{"compound": "cesium graphite", "space_group": "P6/mmm, no. 191", "method": "DFT (r2SCAN)", "electron-phonon resistivity at 300 K [micro-ohm cm]": 13.0}
{"compound": "Al2Te5", "space_group": "Cmc21, no. 36", "method": "r²SCAN+rVV10 and r²SCAN", "effective e33 along the optimum direction [C m⁻²]": 0.80, "effective d33 along the optimum direction [pC/N]": 57.9, "largest piezoelectric shear constant d [pC/N]": 148, "magnitude of the piezoelectric charge constant under hydrostatic pressure [pC/N]": 3.0, "maximum longitudinal piezoelectric voltage coefficient [mV m/N]": 133, "largest squared electromechanical coupling coefficient for thickness vibration [%]": 4.5}
{"compound": "Ag2CdSnS4", "space_group": "Pc", "method": "r²SCAN+rVV10 and r²SCAN", "remark": "signs depend on the cell's orientation", "piezo constant e11 [C m⁻²]": 0.47, "piezo constant e12 [C m⁻²]": -0.27, "piezo constant e13 [C m⁻²]": -0.27, "piezo constant e15 [C m⁻²]": 0.02, "piezo constant e24 [C m⁻²]": -0.01, "piezo constant e26 [C m⁻²]": -0.22}
{"compound": "AuRbI3", "space_group": "C2/m, no. 12", "system": "CB electrons", "method": "r²SCAN with spin–orbit coupling", "remark": "The undoped crystal's own electrons and holes change the coefficient by 10 μV/K or more up to 10¹⁸ per cm³ at 600 K and up to 10¹⁹ at 900 K, and the second set's often at heavier doping and lower temperature too. Those values hang on the gap, and on giving electrons and holes the same relaxation time. r2SCAN usually makes a gap too narrow. HSE06 gives these bands a gap of 0.79 eV", "Seebeck coefficient at 300 K and a carrier concentration of 1e+18 cm⁻³ [μV/K]": -466, "Seebeck coefficient at 300 K and a carrier concentration of 1e+19 cm⁻³ [μV/K]": -268, "Seebeck coefficient at 300 K and a carrier concentration of 1e+20 cm⁻³ [μV/K]": -82, "Seebeck coefficient at 300 K and a carrier concentration of 1e+21 cm⁻³ [μV/K]": -23}
{"compound": "strontium metaniobate", "space_group": "C2/m, no. 12", "system": "Sr 3d XPS peak, reference: strontium, in space group 225", "method": "DFT (r2SCAN)", "core-level-to-VBM binding energy difference [eV]": 130.51, "BE shift [eV]": -3.69, "initial-state core-level shift [eV]": -5.59, "core-level shift due to final-state effects [eV]": 1.90}
{"compound": "MgHo2Se4 spinel", "method": "r²SCAN+rVV10 and r²SCAN", "frequency of the strongest IR mode [cm^-1]": 130, "integrated intensity of the strongest infrared absorption band [km/mol]": 1007, "sum of infrared (IR) band intensities [km/mol]": 2061, "ωLO,max [cm^-1]": 288}
{"compound": "CdCuDy", "space_group": "P-62m, no. 189", "method": "DFT (r2SCAN)", "resistivity at 300 K with current parallel to a [micro-ohm cm]": 30, "electrical resistivity along the c axis at 300 K [micro-ohm cm]": 17}
{"compound": "SrAs3", "space_group": "C2/m", "method": "r²SCAN+rVV10", "V/N [Å³/atom]": 25.0}
{"compound": "BaAu2SnSe3S", "space_group": "P1", "method": "DFT (r2SCAN)", "remark": "signs depend on the cell's orientation", "SHG coefficient d11 [pm/V]": 33.9, "SHG coefficient d22 [pm/V]": 21.1, "SHG coefficient d31 [pm/V]": 15.1, "SHG coefficient d23 [pm/V]": -12.6, "SHG coefficient d16 [pm/V]": -6.91, "SHG coefficient d12 [pm/V]": -5.90}
{"compound": "niobium tetrabromide", "space_group": "C2/m, no. 12", "system": "absolute temperature 600 K", "method": "r²SCAN+rVV10", "median speed of the phonons responsible for heat conduction along the hardest heat-flow direction [km s⁻¹]": 1.0, "median phonon scattering time for heat-carrying modes in the direction of poorest heat conduction [ps]": 5.4}
{"compound": "AuPS2", "space_group": "Pm", "method": "r²SCAN and r²SCAN+rVV10", "remark": "signs depend on the cell's orientation", "electronic EO coefficient r42^el [pm/V]": -0.90, "electronic EO coefficient r31^el [pm/V]": -2.50, "electronic EO coefficient r53^el [pm/V]": -1.92, "electronic EO coefficient r11^el [pm/V]": 1.38, "electronic EO coefficient r23^el [pm/V]": -0.65, "electronic EO coefficient r62^el [pm/V]": -0.36}
{"compound": "strontium zinc oxide", "space_group": "Pna21, no. 33", "method": "DFT (r2SCAN)", "frequency of the strongest IR mode [cm^-1]": 343, "integrated intensity of the strongest infrared absorption band [km/mol]": 618, "sum of infrared (IR) band intensities [km/mol]": 2049, "ωLO,max [cm^-1]": 587}